Calculations on K2MnH5 (P4/mmm) with r2SCAN meta-GGA yield a K-site Vzz of 3.49 ×10²¹ V/m², an EFG asymmetry parameter η at the K site of 0.35, a magnitude of CQ(K) of 5.08 MHz, a position of the highest-frequency peak in the potassium NQR spectrum of 2.59 MHz, a Mn-site Vzz of 0.106 ×10²¹ V/m² and an EFG asymmetry parameter η at the Mn site of 0.00. Calculations on kukharenkoite-(La) (Ba2La(CO3)3F) with r2SCAN meta-GGA yield a La-site Vzz of -6.76 ×10²¹ V/m², an EFG asymmetry parameter η at the La site of 0.24, a magnitude of CQ(La) of 33.7 MHz, a position of the highest-frequency peak in the lanthanum NQR spectrum of 7.18 MHz, a F-site Vzz of 0.96 ×10²¹ V/m² and an EFG asymmetry parameter η at the F site of 0.88. With r2SCAN meta-GGA, we obtain for Mg3InSn (P21/m) an In-site Vzz of -9.77 ×10²¹ V/m², an EFG asymmetry parameter η at the In site of 0.07, a magnitude of CQ(In) of 182 MHz, a position of the highest-frequency peak in the indium NQR spectrum of 30.4 MHz, a Sn-site Vzz of -10.8 ×10²¹ V/m² and an EFG asymmetry parameter η at the Sn site of 0.63. Calculations on Rb2CaThSe4 (P2/m) with r2SCAN+rVV10 yield a Ca-site Vzz of 0.88 ×10²¹ V/m², an EFG asymmetry parameter η at the Ca site of 0.24, a magnitude of CQ(Ca) of 0.867 MHz, a position of the highest-frequency peak in the calcium NQR spectrum of 0.185 MHz, a Th-site Vzz of 15.8 ×10²¹ V/m² and an EFG asymmetry parameter η at the Th site of 0.97. With r2SCAN meta-GGA, we obtain for TiNiCu (Pnma) a Ti-site Vzz of 1.55 ×10²¹ V/m², an EFG asymmetry parameter η at the Ti site of 0.51, a magnitude of CQ(Ti) of 9.23 MHz, a position of the highest-frequency peak in the titanium NQR spectrum of 1.92 MHz, a Ni-site Vzz of -3.31 ×10²¹ V/m² and an EFG asymmetry parameter η at the Ni site of 0.32. With r2SCAN meta-GGA, we obtain for Pd7Cu2Au3 (Fmmm) a Cu-site Vzz of -0.38 ×10²¹ V/m², an EFG asymmetry parameter η at the Cu site of 0.37, a magnitude of CQ(Cu) of 2.02 MHz and a position of the highest-frequency peak in the copper NQR spectrum of 1.03 MHz. With r2SCAN meta-GGA, we obtain for Ti2PdAu2 (Cmcm) a Ti-site Vzz of 0.88 ×10²¹ V/m², an EFG asymmetry parameter η at the Ti site of 0.81, a magnitude of CQ(Ti) of 5.25 MHz, a position of the highest-frequency peak in the titanium NQR spectrum of 1.04 MHz, a Pd-site Vzz of -4.43 ×10²¹ V/m² and an EFG asymmetry parameter η at the Pd site of 0.38. Calculations on Rb2TlPaI8 (P-1) with r2SCAN+rVV10 yield a Rb-site Vzz of 3.25 ×10²¹ V/m², an EFG asymmetry parameter η at the Rb site of 0.51, a magnitude of CQ(Rb) of 10.5 MHz, a position of the highest-frequency peak in the rubidium NQR spectrum of 5.47 MHz, a Tl-site Vzz of -28.0 ×10²¹ V/m² and an EFG asymmetry parameter η at the Tl site of 0.24. With r2SCAN+U, we obtain for BaCaMoF7 (P21/c) a Ba-site Vzz of 5.32 ×10²¹ V/m², an EFG asymmetry parameter η at the Ba site of 0.69, a magnitude of CQ(Ba) of 30.4 MHz, a position of the highest-frequency peak in the barium NQR spectrum of 16.3 MHz, a Ca-site Vzz of 1.79 ×10²¹ V/m² and an EFG asymmetry parameter η at the Ca site of 0.67. With r2SCAN meta-GGA, we obtain for CaMgAu6 (Pmm2) a Ca-site Vzz of 0.74 ×10²¹ V/m², an EFG asymmetry parameter η at the Ca site of 0.56, a magnitude of CQ(Ca) of 0.728 MHz, a position of the highest-frequency peak in the calcium NQR spectrum of 0.151 MHz, a Mg-site Vzz of 0.11 ×10²¹ V/m² and an EFG asymmetry parameter η at the Mg site of 0.58. Calculations on FeSbO2 (R-3m) with r2SCAN+U yield an O-site Vzz of 3.72 ×10²¹ V/m², an EFG asymmetry parameter η at the O site of 0.00, a magnitude of CQ(O) of 2.30 MHz and a position of the highest-frequency peak in the oxygen NQR spectrum of 0.691 MHz. Calculations on InVF4 (C2/c) with r2SCAN+U yield an In-site Vzz of -5.34 ×10²¹ V/m², an EFG asymmetry parameter η at the In site of 0.23, a magnitude of CQ(In) of 99.8 MHz, a position of the highest-frequency peak in the indium NQR spectrum of 16.6 MHz, a V-site Vzz of -7.79 ×10²¹ V/m² and an EFG asymmetry parameter η at the V site of 0.52.